Computed values

1. Hf<sub>4</sub>Au<sub>2</sub>AlIn (#123), m/n superlattice, m = 1, n = 1: SOGGA DOS within ~0.4 eV of E<sub>F</sub> 0.813 states/eV per atom
2. FeRuAl<sub>2</sub> (#123): HSE06 net magnetization 0.5 μB per atom
3. Rb<sub>2</sub>AgAuC<sub>4</sub> (#47), m/n superlattice, m = 1, n = 1: AK13 (remark: doubtful) hole effective mass m<sub>h</sub>* harmonically averaged over directions 0.873 m_e
4. Co<sub>2</sub>PtNi<sub>3</sub> (#38): PBEsol+DMFT largest persistent d-electron local moment in the paramagnet 1.298 μB, highest instantaneous on-site magnetic moment of the d electrons 1.775 μB, quasiparticle mass renormalization 2.598
5. ZrTiSi (#129), m/n superlattice, m = 1, n = 1: PET-MAD-S 1.6 (machine-learned potential) bulk modulus K 114 GPa
6. SiGeSe<sub>2</sub>S<sub>2</sub> (#4), m/n superlattice, m = 2, n = 2: rVV10 CBM effective mass 0.75 m_e
7. Mg2SeS (Pca21), 2 + 2 superlattice: r2SCAN V/N 24 A^3/atom
8. Cu2Al3 (P-3m1): PBEsol formation energy per atom -0.2 eV per atom
9. Mn<sub>2</sub>FeGe (#216): optB86b-vdW (remark: doubtful) DOS within ~0.4 eV of E<sub>F</sub> 0.654 states/eV per atom, largest on-site spin moment 2.377 μB
10. AgAuAl<sub>2</sub> (#6), m/n superlattice, m = 1, n = 1: MACE-MPA-0 (machine-learned potential) formation energy per atom -0.2 eV per atom
11. CsHTe (P21/m): HSE06 V/N 41 A^3/atom
12. TaNbPd<sub>2</sub> (#51), m/n superlattice, m = 1, n = 1: PET-MAD-S 1.6 (machine-learned potential) formation energy per atom -0.4 eV per atom
13. SrLiSbTe<sub>3</sub> (#11): HSE06 average distance from Sb to its 6 nearest neighbors 3.076 Å
14. AuAlZn (P4/nmm), 1 + 1 superlattice: HSE06 calculated band gap E<sub>g</sub> 0.0 eV
15. Nb<sub>2</sub>Mo<sub>4</sub>Co<sub>3</sub>Ru<sub>3</sub> (#25), m/n superlattice, m = 1, n = 1: PBEsol calculated density 10.47 g/cc, ⟨d<sub>NN</sub>⟩ 2.635 Å, length of lattice vector a 2.742 Å, b 13.04 Å, lattice parameter c 4.656 Å, average distance from Ru to its 12 nearest neighbors 2.701 Å
16. MgAt<sub>2</sub> (#122): r2SCAN formation energy per atom -1.2 eV per atom